DFT results

At the PET-MAD, on structures that it relaxed and DFT didn't level, the (210) surface plane of TaRuP (Pnma) (remark: on (210), nearest to Ta) shows a N2 dissociation barrier starting from the gas-phase molecule, with energies and relaxed structures from a machine-learned interatomic potential of 0.92 eV, a ΔE‡(N2* dissociation, MLIP//MLIP) of 1.64 eV, a N2 dissociation TS energy from a machine-learning potential on structures it optimized of 0.92 eV and a co-adsorption energy of neighbouring N2 fragments from a machine-learning interatomic potential at its own optimised geometries of -0.16 eV.
According to PET-MAD (on structures that it relaxed, not DFT), the (10-10) surface plane of CaRh3B2 (P6/mmm) has a N2 dissociation barrier starting from the gas-phase molecule, with energies and relaxed structures from a machine-learned interatomic potential of 1.06 eV and a ΔE‡(N2* dissociation, MLIP//MLIP) of 2.17 eV.
At the PET-MAD, on structures that it relaxed and DFT didn't level, the (10-1) surface plane of Nb2TcRhAs2 (P21/m) (remark: on (10−1), nearest to Nb) shows a N2 dissociation barrier starting from the gas-phase molecule, with energies and relaxed structures from a machine-learned interatomic potential of 0.58 eV, a ΔE‡(N2* dissociation, MLIP//MLIP) of 1.53 eV, a N2 dissociation TS energy from a machine-learning potential on structures it optimized of 0.58 eV and a co-adsorption energy of neighbouring N2 fragments from a machine-learning interatomic potential at its own optimised geometries of -0.87 eV.
According to PET-MAD (on structures that it relaxed, not DFT), the (10-11) surface of LaIr3B2 (P6/mmm) has a N2 dissociation barrier starting from the gas-phase molecule, with energies and relaxed structures from a machine-learned interatomic potential of 0.13 eV.
According to PET-MAD (on structures that it relaxed, not DFT), the (001) surface plane of α-NdIr2Si2 has a N2 dissociation barrier starting from the gas-phase molecule, with energies and relaxed structures from a machine-learned interatomic potential of 0.00 eV and a ΔE‡(N2* dissociation, MLIP//MLIP) of 1.07 eV.
At the PET-MAD (on structures that it relaxed, not DFT) level, the (001) surface plane of La5Rh4P (Immm) shows a N2 dissociation barrier starting from the gas-phase molecule, with energies and relaxed structures from a machine-learned interatomic potential of 0.36 eV and a ΔE‡(N2* dissociation, MLIP//MLIP) of 1.16 eV.
According to PET-MAD (on structures that it relaxed, not DFT), the (100) surface of Gd2Ni2Al (Immm) has a N2 dissociation barrier starting from the gas-phase molecule, with energies and relaxed structures from a machine-learned interatomic potential of 0.46 eV and a ΔE‡(N2* dissociation, MLIP//MLIP) of 1.28 eV.
At the PET-MAD, on structures that it relaxed and DFT didn't level, the (001) surface plane of W4TcP5 (Cm) (remark: on the TcP side of (001), nearest to Tc) shows a N2 dissociation barrier starting from the gas-phase molecule, with energies and relaxed structures from a machine-learned interatomic potential of 1.58 eV, a ΔE‡(N2* dissociation, MLIP//MLIP) of 2.57 eV, a N2 dissociation TS energy from a machine-learning potential on structures it optimized of 1.58 eV and a co-adsorption energy of neighbouring N2 fragments from a machine-learning interatomic potential at its own optimised geometries of 0.32 eV.
According to PET-MAD, on structures that it relaxed and DFT didn't, the (101) surface of ZrWRu2P2 (P21/m) (remark: on (101), nearest to Ru and Zr) has a N2 dissociation barrier starting from the gas-phase molecule, with energies and relaxed structures from a machine-learned interatomic potential of 0.61 eV, a ΔE‡(N2* dissociation, MLIP//MLIP) of 1.85 eV, a N2 dissociation TS energy from a machine-learning potential on structures it optimized of 0.61 eV and a co-adsorption energy of neighbouring N2 fragments from a machine-learning interatomic potential at its own optimised geometries of -0.71 eV.
According to PET-MAD, on structures that it relaxed and DFT didn't, the (001) surface plane of Zr2OsPdAs2 (P21/m) (remark: on (001), nearest to Pd and Zr) has a N2 dissociation barrier starting from the gas-phase molecule, with energies and relaxed structures from a machine-learned interatomic potential of 1.29 eV, a ΔE‡(N2* dissociation, MLIP//MLIP) of 2.06 eV and a N2 dissociation TS energy from a machine-learning potential on structures it optimized of 1.29 eV.
According to PET-MAD, on structures that it relaxed and DFT didn't, the (001) surface plane of Zr2RuPtAs2 (P21/m) (remark: on (001), nearest to Pt and Zr) has a N2 dissociation barrier starting from the gas-phase molecule, with energies and relaxed structures from a machine-learned interatomic potential of 1.36 eV, a ΔE‡(N2* dissociation, MLIP//MLIP) of 2.11 eV and a N2 dissociation TS energy from a machine-learning potential on structures it optimized of 1.36 eV.
At the PET-MAD (on structures that it relaxed, not DFT) level, the (101) surface plane of HoRuSi (Pnma) shows a N2 dissociation barrier starting from the gas-phase molecule, with energies and relaxed structures from a machine-learned interatomic potential of 0.00 eV and a ΔE‡(N2* dissociation, MLIP//MLIP) of 1.25 eV.